Calculated properties

compound	symmetry	theory	result
SnPBr	P3m1	PBE+D3(BJ)	volume 26.2 Å³ per atom
W3Ru2Si10	C2/m	DFT-r2SCAN	density of states within about 0.4 eV of the Fermi level 0.171 states/eV per atom